(11-20) TiSiC2 surface in No. 156, 8.0 Å slab by r2SCAN meta-GGA -> surface energy γ 2.13 J/m^2
(10-10) Ta2N surface in No. 164, 5.4 Å slab by DFT (PBE) -> surface energy γ 3.00 J/m^2
(010) ZrAs2 surface in No. 62, 7.3 Å slab by DFT (PBEsol) (remark: doubtful: it includes the strain energy of another functional's geometry) -> surface energy γ 1.45 J/m^2
(0001) alpha-Zr surface in No. 194, 7.8 Å slab by PET-MAD-S 1.6 (machine-learned potential) -> surface energy γ 1.79 J/m^2; vs lab value: Zr (α (hcp), P63/mmc): mean surface energy 1.9 J/m²
(11-20) Ge2SiC surface in No. 160, 7.1 Å slab by PET-OMAD-S (machine-learned potential) -> surface energy γ 0.90 J/m^2
rock-salt LuS in Fm-3m, (110) surface, 11.3 Å film by DFT (PBE) (remark: doubtful: it includes the strain energy of another functional's geometry) -> surface energy γ 0.96 J/m^2
(100) ZnCd2S2Se surface in No. 119, 8.1 Å slab by PBEsol+D3 (remark: doubtful: it includes the strain energy of another functional's geometry) -> surface energy γ 0.62 J/m^2
(111) Cs2GeCl6 surface in No. 225, 22.8 Å slab by DFT-LDA -> surface energy γ 0.13 J/m^2
δ′-NbN in P63/mmc, (10-10) surface, 10.2 Å film by DFT (PBE) (remark: doubtful: it includes the strain energy of another functional's geometry) -> surface energy γ 2.13 J/m^2
(11-20) YLa surface in No. 156, 7.4 Å slab by SevenNet-0 (machine-learned potential) -> surface energy γ 0.49 J/m^2
(11-20) NiPdCo2 surface in No. 166, 6.4 Å slab by EAM (force field) -> surface energy γ 1.93 J/m^2
RhAl3 in Pm-3m, (111) surface, 13.3 Å film by DFT-LDA (remark: doubtful: it includes the strain energy of another functional's geometry) -> surface energy γ 0.86 J/m^2
(010) GaInS3 surface in No. 8, 7.6 Å slab by DFT (PBEsol) (remark: doubtful: it includes the strain energy of another functional's geometry) -> surface energy γ 0.22 J/m^2
(100) PtCoGeSi surface in No. 4, 14.4 Å slab by optB86b-vdW (remark: doubtful: it includes the strain energy of another functional's geometry) -> surface energy γ 1.02 J/m^2
(11-20) GaBP2 surface in No. 156, 7.0 Å slab by PBE+D3(BJ) -> surface energy γ 0.72 J/m^2
(101) TlNi2S2 surface in No. 139, 3.6 Å slab by r2SCAN meta-GGA -> surface energy γ 0.39 J/m^2
(010) ordered Ba0.2Sr0.8O surface in No. 71, 7.8 Å slab by rigid-ion Morse (force field) -> surface energy γ 0.57 J/m^2
RuIr in C2/m, (100) surface, 17.5 Å film by DFT (PBEsol) -> surface energy γ 2.80 J/m^2
(111) Zn3V surface in No. 221, 6.5 Å slab by DFT (PBEsol) -> surface energy γ 2.00 J/m^2
(110) B2 MnNi surface in No. 221, 8.3 Å slab by DFT (PBEsol) (remark: doubtful: it includes the strain energy of another functional's geometry) -> surface energy γ 2.03 J/m^2
(11-20) ferroelectric NbLiO3 surface, 10.4 Å slab by PET-MAD-S 1.6 (machine-learned potential) -> surface energy γ 1.18 J/m^2
La3LuO6 in P3m1, (11-20) surface, 5.8 Å film by PET-OMat-S (machine-learned potential) -> surface energy γ 0.99 J/m^2
(010) Al3NiPtCo surface in No. 38, 4.1 Å slab by SevenNet-l3i5 (machine-learned potential) -> surface energy γ 1.32 J/m^2
Sn2PbS3 in P-3m1, (10-10) surface, 14.5 Å film by PET-MAD-S 1.6 (machine-learned potential) -> surface energy γ 0.17 J/m^2
BeTa2 in I4/mcm, (101) surface, 5.6 Å film by DFT (PBEsol) -> surface energy γ 3.12 J/m^2
L12 Fe3Ni in Pm-3m, (111) surface, 4.1 Å film by revPBE (remark: doubtful: it includes the strain energy of another functional's geometry) -> surface energy γ 1.84 J/m^2
(110) Heusler InAu2Lu surface, 9.8 Å slab by r2SCAN meta-GGA (remark: doubtful: it includes the strain energy of another functional's geometry) -> surface energy γ 1.04 J/m^2
(010) TiSi surface in No. 65, 8.4 Å slab by MACE-MPA-0 (machine-learned potential) -> surface energy γ 1.23 J/m^2
(10-10) MoTaN2 surface in No. 164, 10.0 Å slab by rev-vdW-DF2 (remark: doubtful: it includes the strain energy of another functional's geometry) -> surface energy γ 2.43 J/m^2
(11-20) LN-type SnZnO3 surface, 5.4 Å slab by DFT-LDA (remark: doubtful: it includes the strain energy of another functional's geometry) -> surface energy γ 1.70 J/m^2
(111) AuCu3-type Pd3Sc surface, 4.6 Å slab by PET-OMat-S (machine-learned potential) -> surface energy γ 1.37 J/m^2
(100) cristobalite-type GeO2 surface in No. 92, 9.9 Å slab by rSCAN (remark: doubtful: it includes the strain energy of another functional's geometry) -> surface energy γ 0.54 J/m^2